First-principles data

Formula  Symmetry  Functional  Remark  CBM effective mass [m_e]
CdSnZn2Te4  I-4  GGA-PBEsol  -  0.23
YBO2S  Cmc21  r2SCAN+D3(BJ)  -  1.93
Ir1 P1 Te1  P2₁3  LDA  -  0.54
Ag3 Ga1 In2 Te6  C2  r²SCAN  doubtful: the gap is so narrow that the bands may be inverted  0.04
BaSr2Bi2  P-3m1  mTASK  -  0.41
ordered Ba₀.₅Sr₁.₅TeBr₂  Pm  rVV10  doubtful  0.52
Ag1 La1 Te2  R3̄m  HSE  -  0.52
Bi1 Br4 Sb3 Te4  Cm  r2SCAN+D3(BJ)  -  0.49
HfGeN2O  I4mm  r²SCAN  -  0.20
Ge1 Mg1 S3  R3̄  GGA-PBEsol  -  0.47
Zn3HgSSe2Te  Pmm2  GGA-PBEsol  -  0.06
B2 Ba1 Se6 Si1  P1  GGA-PBEsol  doubtful  0.45
Cs2KNb3O9  P3m1  r²SCAN  -  1.68
KTlCu2Cl4  I222  LDA  -  3.09
Ba1 Mo1 Se4  I4₁/a  r²SCAN  -  1.03
AlGa4P4Sb  R3m  HSE  -  0.19
Cu2 Hg1 S2 Se2 Si1  Fmm2  TASK  -  0.20
Al1 Cu1 Te4 Zn2  I4̄2m  r2SCAN+D4  -  0.13
Br6 Cs1 Hg1 In1  P312  LDA  -  0.40
Pt3 S8 Sn1  C2/m  r2SCAN+D3(BJ)  -  0.44
Ba1 Br1 O6 Rb1 Sr1  R3m  r²SCAN  -  0.71
HfSn2S3Se3  R3  OFR2  -  0.51
Ga2 O6 Sb1 Sc1  Pcc2  r²SCAN  doubtful  1.41
Al4 As7 Ga3  I4̄m2  LDA  -  0.07